DFT results

Formula & Space group & System & Theory & Strain energy per atom [meV atom⁻¹] & Uniaxial tensile stress (negative in compression) [GPa] \\
\hline
Hg₂Cs₂Br₂I₃Cl & Pm & +1.6% uniaxial strain along [001], other dimensions held & r2SCAN & 0.198 & 0.083 \\
VZr₂HfN₄ & Cm & -1.5% uniaxial strain along [100] & PET-OMat-S (machine-learned potential) & 2.390 & -4.565 \\